At the HSE06-D3(BJ) on r2SCAN+rVV10 geometries level, a parallel two-layer stack with GaSe (AbbA sites) below and SnS2 (CaB sites) above (stacking listed bottom to top, anions in uppercase, layers strained to a common in-plane lattice constant) (remark: not checked against measurements; sensitive to the layer spacing, which this method didn't relax) shows a stacking energy ΔE referenced to AbbA BcA of 6.15 meV per unit cell. According to optB86b-vdW, a parallel two-layer stack with GaS (AbbA sites) below and HfS2 (CaB sites) above (stacking listed bottom to top, anions in uppercase, layers strained to a common in-plane lattice constant) (remark: not checked against measurements; sensitive to the choice of valence shells) has a stacking energy ΔE referenced to AbbA BcA of 11.35 meV per unit cell and a spacing of the atomic planes bounding the van der Waals gap of 3.100 Å.